Simulation summary

With r2SCAN+rVV10, we obtain for the reaction Si2Cl6(g) → Si2Cl5* + Cl* (dissociative adsorption) at neighbouring atoms of two dimers in one row (bare Si and bare Si) on otherwise H-covered Si(001)-2×1 (2.36 nm² cell) a TS distance between the two Si atoms that become bonded of 2.62 Å, a TS distance between the Cl and Si atoms that become bonded of 3.29 Å, a TS bond length of the Si–Cl bond that is cleaved of 2.16 Å and a lower bound on the imaginary frequency of the transition state of 52 1/cm.